DFT (r2SCAN) gives Sc substituting for Cu at the Σ5 (210)[001] symmetric tilt grain boundary in fcc Cu (one Sc atom per 0.14 nm² of boundary, pulled along its normal at 0 K with the lateral lattice held, 30-site bicrystal 3.6 Å across at its narrowest with boundaries 12 Å apart) (remark: a rearranged structure's, as it gave way in part first, so it may depend much on the loading steps) a mean lateral stress σ$_{lat}$ at the normal-stress peak, tension positive of 9.6 GPa and an in-plane shear stress on the boundary at peak normal stress of 0.0 GPa.